Calculated properties

Formula	Space group	System	Theory	Remark	Result
4H-SiC	P63mc, #186	Ti-on-Si substitution neighboring a vacancy on the C sublattice, on the hexagonal site of C and the quasi-cubic site of Si, net spin 0 μB at charge 0 and 1 μB at charge -1	DFT-r2SCAN	the spin is unsure	mass-weighted lattice relaxation ΔQ between the 0 and -1 charge states 1.24 amu^½ Å; ΔR_max between charge states 0 and -1 0.10 Å
alpha-Al2O3	-	Ir-on-Al substitution, net spin 1 μB at charge +1 and 0 μB at charge 0	DD-r²SCAN	-	mass-weighted lattice relaxation ΔQ between the +1 and 0 charge states 0.90 amu^½ Å; ΔR_max between charge states +1 and 0 0.07 Å
GaN	-	Pt-on-Ga substitution, net spin 3 μB at charge 0 and 2 μB at charge -1	HISS	-	mass-weighted lattice relaxation ΔQ between the 0 and -1 charge states 3.27 amu^½ Å; ΔR_max between charge states 0 and -1 0.22 Å
cubic diamond (C)	-	Ge at a substitutional site neighboring a C vacancy, net spin 1 μB at charge -1 and 0 μB at charge -2	DFT-HSE06	-	mass-weighted lattice relaxation ΔQ between the -1 and -2 charge states 0.21 amu^½ Å; ΔR_max between charge states -1 and -2 0.02 Å
zinc-blende Si0.5Ge0.5	-	interstitial Mn atom, an ordered alloy, net spin 5 μB at charge +2 and 4 μB at charge +1	DFT-r2SCAN	-	mass-weighted lattice relaxation ΔQ between the +2 and +1 charge states 1.28 amu^½ Å; ΔR_max between charge states +2 and +1 0.08 Å
monoclinic HfO2	P21/c, #14	As-on-O substitution, on the O site with 3 Hf neighbours at a mean 2.08 Å, net spin 1 μB at charge +2 and 0 μB at charge +1, in a metastable form at charge +1	DD-r²SCAN	it has rearranged away from the named sites; one charge is never the lowest (negative U)	mass-weighted lattice relaxation ΔQ between the +2 and +1 charge states 2.26 amu^½ Å; ΔR_max between charge states +2 and +1 0.17 Å
interstitial H near the interfaces of the Si(001)/SiO2/Hf0.5Zr0.5O2 stack	-	0.3 Å into the amorphous SiO2 from interface 4, the lower (001) face of Si against SiO2, bonded to 1 O at charge +1, bonded to 1 Si at charge -1	DFT-HSE06	one site in one model; one charge is only metastable; this method missed its lab check; includes rebonding	1D configuration coordinate offset ΔQ, charge states +1/0 6.8 amu^½ Å
interstitial-type O defect near the boundary of non-crystalline Al2O3 on non-crystalline InGaZnO4	-	3.9 Å into the amorphous InGaZnO4 from interface 1, bonded to 1 Ga + 2 O at charge +2, bonded to 1 Ga + 2 In at charge -2	DFT-HSE06	one site in one model; the glass itself may hold the carrier; its depth differs with its charge; this method missed its lab check; includes rebonding	1D configuration coordinate offset ΔQ, charge states +2/+1 9.3 amu^½ Å
Si	-	Pt at a substitutional site, net spin 1 μB at charge +1 and 0 μB at charge 0	HISS	the spin is unsure	mass-weighted lattice relaxation ΔQ between the +1 and 0 charge states 2.30 amu^½ Å; ΔR_max between charge states +1 and 0 0.14 Å
interstitial hydrogen close to the interface of a HfO2/SiO2 bilayer on (001)-oriented Si0.75Ge0.25 biaxially strained to the Si lattice constant	-	0.4 Å into the Si0.75Ge0.25 from interface 4, the lower (001) face of Si0.75Ge0.25 against SiO2, bonded to 2 Si at charge +1, bonded to 1 Si at charge -1	DFT-HSE06	one site in one model; one charge is only metastable; its depth differs with its charge; this method missed its lab check; includes rebonding	1D configuration coordinate offset ΔQ, charge states +1/-1 25.5 amu^½ Å
wurtzite AlN	P63mc	Si on N's site, net spin 0 μB at charge +5 and 1 μB at charge +4, in a metastable form at charge +4	DFT-r2SCAN	the same atoms are lower as another defect; it has rearranged away from the named sites; one charge is never the lowest (negative U); an unsure charge correction	mass-weighted lattice relaxation ΔQ between the +5 and +4 charge states 7.15 amu^½ Å; ΔR_max between charge states +5 and +4 0.94 Å
interstitial O near the interface of amorphous HfO2 on amorphous InGaZn4O7	-	1.9 Å into the amorphous HfO2 from interface 1, bonded to 2 Hf + 1 O at charge +2, bonded to 4 Hf at charge -2	DFT-HSE06	one site in one model; a metastable level; the glass itself may hold the carrier; this method missed its lab check; includes rebonding	1D configuration coordinate offset ΔQ, charge states 0/-1 17.2 amu^½ Å
interstitial H near the interface of SiO2 on Si0.75Ge0.25(001) strained to Si	-	2.0 Å into the amorphous SiO2 from interface 2, bonded to 1 O at charge +1, bonded to 1 H at charge -1	DFT-HSE06	one site in one model; a metastable level; the defect moves or rebonds away from this site; this method missed its lab check; includes rebonding	1D configuration coordinate offset ΔQ, charge states +1/0 3.1 amu^½ Å
β-Ga2O3	C2/m, #12	As-on-O substitution, on the O site with 3 Ga neighbours at a mean 1.87 Å, net spin 0 μB at charge +1 and 1 μB at charge 0, in a metastable form at charge 0	DD-r²SCAN	one charge is never the lowest (negative U)	mass-weighted lattice relaxation ΔQ between the +1 and 0 charge states 3.55 amu^½ Å; ΔR_max between charge states +1 and 0 0.47 Å
an O vacancy near the interface of amorphous Al2O3 on amorphous In3GaZn2O8	-	4.2 Å into the amorphous Al2O3 from interface 2, at a site bonded to 3 Al	DFT-HSE06	one site in one model; one charge is only metastable; not converged with the cell's size; an unsure charge correction; a lower structure may be missing; this method missed its lab check; includes rebonding	1D configuration coordinate offset ΔQ, charge states +2/0 18.5 amu^½ Å
β-Si3N4	-	Ge-on-N substitution, on the N site with 3 Si neighbours at a mean 1.74 Å, net spin 1 μB at charge -2 and 0 μB at charge -3	DD-r²SCAN	it has rearranged away from the named sites; one charge is never the lowest (negative U)	mass-weighted lattice relaxation ΔQ between the -2 and -3 charge states 2.02 amu^½ Å; ΔR_max between charge states -2 and -3 0.19 Å
cubic In2O3	-	Cr-on-In substitution, on the In site with 6 O neighbours at a mean 2.18 Å, net spin 2 μB at charge +1 and 3 μB at charge 0, in a metastable form at charge +1	HISS	-	mass-weighted lattice relaxation ΔQ between the +1 and 0 charge states 1.58 amu^½ Å; ΔR_max between charge states +1 and 0 0.14 Å
MgO	Fm-3m	P on O's site, net spin 1 μB at charge +2 and 2 μB at charge +1	DFT-HSE06	one charge is never the lowest (negative U)	mass-weighted lattice relaxation ΔQ between the +2 and +1 charge states 5.01 amu^½ Å; ΔR_max between charge states +2 and +1 0.75 Å
monoclinic ZrO2	P21/c, #14	Rh-on-Zr substitution, net spin 1 μB at charge -2 and 0 μB at charge -3	DD-r²SCAN	one charge is never the lowest (negative U)	mass-weighted lattice relaxation ΔQ between the -2 and -3 charge states 2.43 amu^½ Å; ΔR_max between charge states -2 and -3 0.20 Å
InGaZnO4	P2/m, #10	vacancy on the O sublattice neighboring a vacancy on the O sublattice, with its cations ordered, on the O site with 2 Ga + 2 Zn neighbours at a mean 1.99 Å and the O site with 2 Ga + 2 Zn neighbours at a mean 1.99 Å, net spin 1 μB at charge +1 and 0 μB at charge 0, in a metastable form at charge +1	DFT-r2SCAN	one charge is never the lowest (negative U)	mass-weighted lattice relaxation ΔQ between the +1 and 0 charge states 6.09 amu^½ Å; ΔR_max between charge states +1 and 0 0.27 Å
α-quartz SiO2	P3221	interstitial Au, net spin 0 μB at charge +1 and 1 μB at charge 0	DFT-r2SCAN	one charge is never the lowest (negative U)	mass-weighted lattice relaxation ΔQ between the +1 and 0 charge states 7.31 amu^½ Å; ΔR_max between charge states +1 and 0 0.45 Å
oxygen vacancy near the Si2N2O/Si(001) interface	-	2.8 Å into the amorphous Si2N2O from interface 2, at a site bonded to 2 Si	DFT-HSE06	one site in one model; this method missed its lab check; includes rebonding	1D configuration coordinate offset ΔQ, charge states +2/0 13.6 amu^½ Å
Ge	-	Ga at a substitutional site neighboring a Ge vacancy, net spin 1 μB at charge -2 and 0 μB at charge -3	DFT-HSE06	less sure for a partly filled level; depends on the cell's size	mass-weighted lattice relaxation ΔQ between the -2 and -3 charge states 1.76 amu^½ Å; ΔR_max between charge states -2 and -3 0.08 Å
ZnO	-	Pd-on-Zn substitution, net spin 2 μB at charge 0 and 1 μB at charge -1	HISS	-	mass-weighted lattice relaxation ΔQ between the 0 and -1 charge states 3.59 amu^½ Å; ΔR_max between charge states 0 and -1 0.31 Å
GaAs	-	Cr-on-Ga substitution, net spin 2 μB at charge +1 and 3 μB at charge 0	DD-r²SCAN	may be a broken-symmetry spin state	mass-weighted lattice relaxation ΔQ between the +1 and 0 charge states 2.51 amu^½ Å; ΔR_max between charge states +1 and 0 0.13 Å
an O vacancy near the interface of amorphous HfO2 on amorphous InGa3Zn2O8	-	2.5 Å into the amorphous InGa3Zn2O8 from interface 1, at a site bonded to 2 Ga + 1 In	DFT-HSE06	one site in one model; the glass itself may hold the carrier; includes a wider rearrangement of the stack; a lower structure may be missing; this method missed its lab check; includes rebonding	1D configuration coordinate offset ΔQ, charge states +2/0 20.7 amu^½ Å
interstitial O near the interface of amorphous SiO2 on amorphous InGaZnO4	-	2.9 Å into the amorphous InGaZnO4 from interface 2, bonded to 2 O + 1 Zn at charge +2, bonded to 1 In + 1 Si + 2 Zn at charge -2	DFT-HSE06	one site in one model; a metastable level; the glass itself may hold the carrier; its depth differs with its charge; this method missed its lab check; includes rebonding	1D configuration coordinate offset ΔQ, charge states 0/-1 16.0 amu^½ Å
O vacancy near the interface of amorphous Al2O3 on bixbyite In2O3(001)	-	1.9 Å into the amorphous Al2O3 from interface 2, at a site bonded to 3 Al	DFT-HSE06	one site in one model; one charge is only metastable; a lower structure may be missing; this method missed its lab check; includes rebonding	1D configuration coordinate offset ΔQ, charge states +2/0 10.5 amu^½ Å
H atom in an interstitial position near the boundary between monoclinic HfO2(001) and amorphous SiO2	-	5.6 Å into the monoclinic HfO2 from interface 2, bonded to 1 O at charge +1, bonded to 3 Hf at charge -1	DFT-HSE06	one site in one model; its depth differs with its charge; this method missed its lab check; includes rebonding	1D configuration coordinate offset ΔQ, charge states +1/-1 6.6 amu^½ Å
an O dangling bond (backed by one Si) near the interface of amorphous SiO2 on monolayer MoS2	-	0.5 Å into the amorphous SiO2 from interface 1	HSE06+D3(BJ)	one site in one model; includes a wider rearrangement of the stack; not converged with the cell's size; this method missed its lab check; includes rebonding	1D configuration coordinate offset ΔQ, charge states +1/-1 61.6 amu^½ Å